Calculated properties

## O at an interstitial site in amorphous In-Ga oxide (In:Ga = 1:2 at. ratio), electron chemical potential at the CBM, ½O$_2$ as the reservoir
HSE results
remark: a learned potential made the glass; not checked against measurements, and a related check on crystals missed
standard deviation of the formation energy over sites, charge state 0: 0.28 eV
standard deviation of the formation energy over sites, charge state -2: 0.33 eV

## SiHCH2CHCH2 adsorbed on Co/Si-terminated CoSi(100)
rev-vdW-DF2 results
shortest interfacial C–Co bond, adsorbate C to surface Co: 2.07 Å
shortest interfacial Si–Co bond, adsorbate Si to surface Co: 2.27 Å
shortest silicon-silicon bond from adsorbate to surface: 2.45 Å
shortest interfacial H–Co bond, adsorbate H to surface Co: 1.63 Å
longest C–C bond in the adsorbed species: 1.50 Å
C–Si bond length in the adsorbate: 1.92 Å